Simulation summary

- BC8 Ge, substitutional Sb (SbGe), 6.25% Sb doping: DFT (PBE) density of states within about 0.4 eV of the Fermi energy 0.313 states/eV per atom
- triclinic Co3Ni2Si10 in P-1, no. 2: r2SCAN meta-GGA density of states within about 0.4 eV of the Fermi energy 0.196 states/eV per atom
- rhombohedral Be3Ti in R-3m, no. 166, vanadium replacing Ti (20-fold site), 11.1% V doping: r2SCAN meta-GGA density of states within about 0.4 eV of the Fermi energy 0.330 states/eV per atom, spin polarization near the Fermi level -0.97 %, total spin moment ms of the cell 9.326 μ_B, highest spin moment of any atom 1.279 μ_B
- monoclinic MoSeTe in Pm, no. 6: DFT-LDA density of states within about 0.4 eV of the Fermi energy 0.344 states/eV per atom
- CuRh in P4/mmm: DFT (PBE) (remark: doubtful) density of states within about 0.4 eV of the Fermi energy 1.507 states/eV per atom
- orthorhombic WRu3O8 in Pmmm, no. 47, neutral Ru vacancy (VRu) (site 1 of 3), supercell size: 24 atoms: DFT (PBEsol) density of states within about 0.4 eV of the Fermi energy 0.538 states/eV per atom
- orthorhombic Au4In7Bi in Amm2, no. 38: DFT (PBE) density of states within about 0.4 eV of the Fermi energy 0.350 states/eV per atom
- MnP-type NiSi in Pnma, Al substituting for Si, 1 in 16: RPBE density of states within about 0.4 eV of the Fermi energy 0.290 states/eV per atom
- orthorhombic YScB4 in Pmmm, no. 47: DFT-LDA density of states within about 0.4 eV of the Fermi energy 0.328 states/eV per atom
- Ta3Nb4VC5N3 in Cm: RPBE density of states within about 0.4 eV of the Fermi energy 0.593 states/eV per atom
- MgCu2-type ScAl2, neutral Al on the Sc site (AlSc), supercell size: 24 atoms: revTPSS density of states within about 0.4 eV of the Fermi energy 0.510 states/eV per atom
- RuCo5Al6 in P4/mmm, Ir substituting for Co (site 1 of 3), 1 in 10: DFT-LDA density of states within about 0.4 eV of the Fermi energy 0.426 states/eV per atom
- monoclinic GeSi3C3Sn in Pm, no. 6, B replacing C (BC) (site 1 of 6), 8.33% B doping: SCAN density of states within about 0.4 eV of the Fermi energy 0.061 states/eV per atom
- monoclinic Pd2IrNiSi8 in P2/m, no. 10: DFT-LDA density of states within about 0.4 eV of the Fermi energy 0.255 states/eV per atom
- Pt3NiAl4 in R3: DFT (PBE) (remark: doubtful) density of states within about 0.4 eV of the Fermi energy 0.197 states/eV per atom
- tetragonal WAlBi in I4mm, no. 107, neutral Al vacancy (VAl), supercell size: 27 atoms: DFT (PBE) density of states within about 0.4 eV of the Fermi energy 0.466 states/eV per atom
- trigonal HfZrTiN3 in P3m1, no. 156: MS2 density of states within about 0.4 eV of the Fermi energy 0.339 states/eV per atom
- Td-WTe2: DFT (PBEsol) density of states within about 0.4 eV of the Fermi energy 0.275 states/eV per atom
- hexagonal Co2PBr in P-6m2, no. 187, Fe replacing Co (FeCo), 25% Fe doping: r2SCAN meta-GGA density of states within about 0.4 eV of the Fermi energy 0.657 states/eV per atom, spin polarization near the Fermi level -13.09 %, total spin moment ms of the cell 6.537 μ_B, highest spin moment of any atom 2.988 μ_B
- m-TaS3, Se replacing S (SeS) (site 6 of 9), substituted fraction x = 1/36: PBE+D3(BJ) density of states within about 0.4 eV of the Fermi energy 0.124 states/eV per atom
- trigonal GeSi2C2Sn in P3m1, no. 156, N replacing C (NC) (next to 3 Si and 1 Sn), substituted fraction x = 1/8: r2SCAN+D3(BJ) density of states within about 0.4 eV of the Fermi energy 0.090 states/eV per atom
- α-Zr in P63/mmc, neutral N interstitial, 36-atom cell: LAK density of states within about 0.4 eV of the Fermi energy 0.800 states/eV per atom
- covellite CuS in P63/mmc, N substituting for S (4-fold site), 16.7% N: DFT (PBEsol) density of states within about 0.4 eV of the Fermi energy 0.357 states/eV per atom
- tetragonal TiTaAl6 in P4/mmm, no. 123: revTPSS density of states within about 0.4 eV of the Fermi energy 0.309 states/eV per atom